DFT results

HSE06 on r²SCAN geometries gives Sb-doped 3C-SiC (F-43m) with 6.25% of the Si sites substituted (3.0×10²¹ cm⁻³) (neutral dopants in a periodic supercell, undoped r2SCAN lattice parameters, without SOC) (remark: not checked against measurements) a mean energy of the Sb s level in the conduction band (above the valence band edge) of 5.59 eV, a bottom of the Sb s level in the conduction band (above the valence band edge) of 5.46 eV, a top of the Sb s level in the conduction band (above the valence band edge) of 5.63 eV, a filling of the Sb s level in the conduction band of 0.0 % and a share on Sb of the Sb s level in the conduction band of 32 %.